Formula & Case & Theory & Remark & Result \\
\hline
Sb-doped Si (Fd-3m, 7.7×10²⁰ cm⁻³, 1.56 at.% substitutional Sb) & periodic array of neutral dopants, at the undoped r2SCAN lattice, no spin-orbit coupling & r2SCAN & not checked against measurements & change in VBM energy due to doping, with the host atom cores as reference -0.042 eV; Bloch spectral weight of the VB edge 99 %; Sb-projected weight of the valence-band edge 3.1 %; shift of the conduction band minimum on doping, referenced to the host atomic cores -0.060 eV; retained spectral weight at the conduction band minimum (CBM) 98 %; Sb contribution to the conduction band minimum 4.8 % \\
clean W(110) surface & reaction Hf(OtBu)4 → Hf(OtBu)3* + OtBu* (Hf(OtBu)4 = tetrakis(tert-butoxo)hafnium) at a full inhibitor layer of butanal (bound by butanal → C4H7O* + ½ H2; 4.0 per nm²), less one molecule per cell,, 1.48 nm² cell, gas at 10 Pa & transition-state theory on rev-vdW-DF2//r²SCAN+rVV10 & not checked against measurements; from a constrained structure, not a true saddle; with estimated vibrations & log10 of the surface reaction rate constant relative to the adsorbed state, k in s⁻¹, T = 250 °C -20.0 \\